Calculated properties

Formula, System, Functional, Remark, Gibbs free energy of the reactant complex relative to the separated reactants at 25 °C [kJ/mol], Gibbs energy of the addition intermediate at 25 °C measured from the isolated reactants [kJ/mol], "ΔG_TS2 relative to the separated reactants, concerted Ge-O formation, Si-Ge and O-O scission and 2 H transfers, 25 °C [kJ/mol]", Gibbs energy ΔG of the post-reactive complex relative to the reactants at infinite separation (25 °C) [kJ/mol]
Si–Ge bond oxidation in Si(OH)3-Ge(SiH3)3 (SiGe cluster model) by aqueous H2O2, "microsolvated by 3 additional H2O, c(etchant) = 1 mol/L, oxidation in multiple steps", PBE0-D3(BJ)/SMD//B3LYP-D4, this method missed its lab check, 15.7, 67.9, 68.7, -418.7